Compound, Symmetry, Case, Theory, Remark, Result
SiO2, P41212, "α-cristobalite structure, in tension along [100], other stresses relaxed", DFT (r2SCAN), -, transverse strain along [010] at 38.8% tensile strain 3.5 %; transverse strain along [010] at 39.4% tensile strain 3.1 %; transverse strain along [010] at 40% tensile strain 2.6 %; transverse strain along [010] at 40.6% tensile strain 2.3 %; transverse strain along [010] at 41.2% tensile strain 1.8 %; transverse strain along [010] at 42.5% tensile strain 1.2 %
amorphous solid Ti45B30N25, -, quenched from the melt, LDA on PBEsol geometries, some light atoms bonded to each other; a learned potential made the glass, N(E_F) 0.45 states/(eV atom)